formula; symmetry; theory; result
C13H9NO6; P-1; r2SCAN+rVV10 shifted to the HSE06 gap; "index of refraction at 35° to the b-axis for a wavelength of 589 nm 1.57; refractive index n at 42° from [100] (λ = 589 nm) 1.97; index of refraction at 589 nm for light polarized 48° from the c-axis 2.71"
Gd2PdSi3; P6/mmm; DFT-r2SCAN; "Gd 5d PDOS at EF (states/eV/Gd atom) 0.63; Gd 4f PDOS at EF (states/eV/Gd atom) 0.033; Pd 4d PDOS at EF (states/eV/Pd atom) 0.17; Si 3p PDOS at EF (states/eV/Si atom) 0.17"